Calculated properties

Compound  Symmetry  System  Theory  Result
LaCuGa3  I4mm  -1% uniaxial strain along [110]  WC  mean density of states in a window of roughly ±0.2 eV centred on E_F 0.304 states/eV per atom; E_strained − E_unstrained 0.722 meV/atom; stress along the uniaxial loading direction (positive for tension) -1.149 GPa
CuPdCo₄  #174  -  r2SCAN+SOC  mean density of states in a window of roughly ±0.2 eV centred on E_F 0.749 states/eV per atom; largest single-site spin moment (m_max) 1.952 μ_B; maximum absolute site-resolved orbital moment m_orb 0.077 μ_B
Co₂MgCa₂  #71  -  PET-OMat-S (machine-learned potential)  mean atomic volume 20.8 Å³ per atom
AlVTi₅C₃  #160  -  BEEF-vdW  mean density of states in a window of roughly ±0.2 eV centred on E_F 0.627 states/eV per atom; largest single-site spin moment (m_max) 0.083 μ_B